DFT results

Q: What does PBE0-D3(BJ)/SMD//B3LYP-D4 give for Mo–O scission by 2 HF(aq) in the MoO2(OH)-OMoO2OH cluster representing MoO3 (via initial addition of the incoming ligand to the metal, 1 M etchant as a preformed complex, 3 added explicit waters) (remark: this method missed its lab check; includes the metal's uptake of water; the metal may hold too few waters; forms with a further bridge, which can be much lower, were left out)?
A: The Gibbs energy change ΔG for forming the prereaction complex from the separated reactants at 25 °C is 9.7 kJ/mol, the relative Gibbs energy of TS1 (Mo-F formation, 25 °C, separated reactants taken as zero) is 27.7 kJ/mol, the free energy of intermediate 1 (bond not yet cleaved, new ligand other than water bound to the metal) at 25 °C with respect to the separated reactants is -2.5 kJ/mol, the free energy of the second transition state (Mo–F bond formation and hydrogen transfer) with respect to the isolated reactants at 25 °C is 8.9 kJ/mol, the Gibbs free energy of the second intermediate (bond intact, new non-water ligand on the metal) relative to the separated reactants at 25 °C is -11.3 kJ/mol and the Gibbs free energy change at 25 °C from the isolated reactants to the third transition state (transfer of hydrogen) is 1.4 kJ/mol.